Crystal & Space group & Theory & Mean distance d_avg of the 10 nearest atoms from the Ir site [Å] \\
\hline
IrPt2NiSi4 & Pm & r2SCAN & 2.606 \\